| crystal | space group | system | theory | remark | result |
|---|---|---|---|---|---|
| Li₂InSbSe₄ | No. 119 | (100) face, 11.1 Å film | PET-MAD-S 1.6 (machine-learned potential) | - | surface energy σ 0.17 J m⁻² |
| HfZr2Pd4As4 | P1 | neutral As-on-Zr antisite (15-fold site), 33-atom cell, from the pure elements | PBEsol | - | E_form 3.31 eV |
| Cs2TaBr6 | Fm-3m | (110) surface, 11.3 Å film | rev-vdW-DF2 | - | WF 3.95 eV |
| Y₂CuTe | - | (010)-oriented film, about 11 Å thick (on the ordered crystal's own axes), with Se for the outermost Te | PBEsol | - | nearest-neighbor distance averaged over all atoms 2.804 Å; out-of-plane distance between the outermost atoms 8.405 Å; distance from a substituted site to the nearest host atom in the film 2.878 Å |
| Pd4Ni5 | I4/mmm | (110) surface, 11.0 Å film | HSE06 | doubtful: the run may have ended in a false, metastable or unconverged electronic or spin state | net spin moment 0.69 μ_B/atom |
| LaYPd2In4 | Amm2 | - | WC | - | D(E) averaged from about 0.2 eV below to about 0.2 eV above E_F 0.613 states/eV per atom |
| Mg₂Cd₂Se₃Te | No. 8 | Tl dopant on a Cd site (next to 4 Se), 1 in 8 | r²SCAN | - | total spin magnetic moment of the cell 1 Bohr magnetons; largest on-site spin moment 0.191 Bohr magnetons |
| RbKMn₂Cl₆ | No. 65 | - | DD-r2SCANH | - | computed band gap E_g 5.38 eV |
| LaYbSe2S | Cmc21 | - | SOGGA | - | isotropic aggregate V_P 4.011 km/s; polycrystalline transverse sound velocity 2.041 km/s; Debye temperature from elastic constants 234.2 K |
| Ba₃Mg₂Zn | No. 123 | - | HSEsol | - | D(E) averaged from about 0.2 eV below to about 0.2 eV above E_F 0.710 states/eV per atom |
| Na₂CrF₄ | No. 14 | (010) face, 9.4 Å film | vdW-DF-C09 | - | conduction band minimum below the vacuum level 1.49 eV |
| Zn₂SeTe | No. 160 | neutral vacant Zn site (site 2 of 8), 48-atom cell, from the pure elements | r²SCAN | - | E_form 3.15 eV |
| SrZnSbF | No. 129 | neutral vacant Sr site, 32-atom cell | r²SCAN | - | computed ε(lowest unoccupied) − ε(highest occupied) 0.000 eV |
| ScBi₂SbSe₆ | No. 8 | nanosheet, 1 layer | r2SCAN+D3(BJ) | - | formation enthalpy -0.71 eV per atom |
| MgNi₂Si₂ | No. 139 | (100) face, 9.5 Å film | PBEsol | - | surface energy σ 1.53 J m⁻² |
| Co₈Fe₄SiGe₃ | No. 221 | - | PBEsol+DMFT | - | largest persistent d-electron local moment in the paramagnet 2.663 Bohr magnetons; largest equal-time local magnetic moment of any d shell 2.845 Bohr magnetons |
| CrPt₆Sb | No. 123 | neutral vacant Pt site (next to 2 Cr, 8 Pt and 2 Sb), 32-atom cell | PBEsol+DMFT | - | largest persistent d-electron local moment in the paramagnet 3.841 Bohr magnetons; largest equal-time local magnetic moment of any d shell 4.010 Bohr magnetons |
| Zr₃Ru₂Sn₃ | No. 189 | - | PBEsol+DMFT | - | largest persistent d-electron local moment in the paramagnet 0.068 Bohr magnetons; largest equal-time local magnetic moment of any d shell 1.482 Bohr magnetons; mass enhancement m*/m 1.055 |
| YAl | Pm-3m | (110) surface, 10.1 Å film | PBEsol | - | WF 3.33 eV |
| Sr₂PdAg₃Sb₄ | No. 115 | - | r2SCAN+SOC | - | D(E) averaged from about 0.4 eV below to about 0.4 eV above E_F 0.353 states/eV per atom |
| Cs₂VBr₆ | No. 225 | Te dopant on a Br site, 1 in 24 | r2SCAN+rVV10 | doubtful: the cells may differ in a second way, such as a distortion that only some of them made, so their differences needn't come from the stated change | D(E) averaged from about 0.4 eV below to about 0.4 eV above E_F 0.280 states/eV per atom; spin polarization near the Fermi level 80.86 %; largest on-site spin moment 1.533 Bohr magnetons |
| CsKO8Br2 | R-3m | - | r²SCAN | - | compression modulus 16 GPa |
| MgRu2Al3 | - | (110) film, about 9 Å thick (on the ordered crystal's own axes), with Ga for the outermost Al | OFR2 | - | D(E) averaged from about 0.2 eV below to about 0.2 eV above E_F 0.465 states/eV per atom |
| Ta₂C | No. 162 | (101̄0) face, 12.4 Å film | HSE06 | - | WF 3.38 eV |